First-principles data

layer of atomic F on the Ni-terminated δ-Ni2Si(100) surface, b < a < c, θ(F) = 5.7 nm⁻²
functional: rev-vdW-DF2
remark: this method missed its lab check on pure metals; the clean slab may be magnetic
mean adsorption energy per F atom, F taken from gaseous HF minus ½ H<sub>2</sub>, negative if exothermic: -0.78 eV

layer of F adatoms on Cu(100), 10.2 at./nm² of F
functional: rev-vdW-DF2
remark: this method missed its lab check on pure metals
mean adsorption energy per F atom, F taken from gaseous HF minus ½ H<sub>2</sub>, negative if exothermic: -0.22 eV

atomic F overlayer on TaSi<sub>2</sub>(10-12) with Si termination, 9.8 at./nm² of F
functional: r2SCAN+rVV10 on rescaled rev-vdW-DF2 geometries
remark: the same calculation in rev-vdW-DF2 missed its lab check on pure metals; the layer reconstructs the surface, and other reconstructions may be lower; metastable, as a structure with a displaced host atom lies lower
mean adsorption energy per F atom, F taken from gaseous HF minus ½ H<sub>2</sub>, negative if exothermic: -1.30 eV